DFT results

With HSE06, we obtain for Ta3Pd2 in I4/mmm (+2% biaxial strain in the (001) plane) (remark: without LO-TO splitting) a maximum zone-center phonon frequency (no LO-TO splitting) of 185 1/cm.